Calculated properties

monoclinic hafnium oxide, O-site N (NO), 3-fold Hf-coordinated O site, mean distance 2.08 Å, total magnetic moment 1 μB for q = +2 and 0 μB for q = +1, metastable configuration for q = +2
functional: HSE06
remark: one charge is never the lowest (negative U); the host also self-traps holes; from an extrapolated curve; such barriers missed their lab check, and real ones can be far lower
classical h⁺ capture barrier (CCD curve crossing, q_initial = +1): 0.02 eV